Calculated properties

The reaction OH* + benzotriazole → C6H4N3* + H2O on methylated amorphous SiO2 (a model of SiOCH), with 2.8 Si-CH3 and 1.4 OH per nm² (1.45 nm² cell) was studied in optB88-vdW//r²SCAN+rVV10 (remark: r2SCAN+rVV10 missed its lab check on barriers; one patch of a glass that a learned potential made; the slab may have a lower form), where its activation barrier (from the adsorbed state) equals 1.46 eV and its transition-state energy (relative to the separated reactants) equals 0.41 eV.